Calculations on Cu interstitial migration in tantalum hemicarbide in P-3m1, #164 with HSE06 on r2SCAN geometries (remark: not checked against measurements; a hybrid on so coarse a k-mesh is unreliable in a metal) yield a migration barrier (within the (001) plane) of 3.41 eV. With optB86b-vdW on r2SCAN geometries, we obtain for Si diffusing by the vacancy mechanism in niobium nitride in P-6m2, #187 (occupying the Nb lattice site, associated with a missing Nb atom) (remark: not checked against measurements; activation energies built on it missed their lab check) a migration barrier (within the (001) plane) of 3.33 eV, a upper bound on the migration barrier (in all three dimensions) of 3.87 eV and a top of the highest hop in which the guest moves (above the lowest guest-vacancy pair) of 3.33 eV.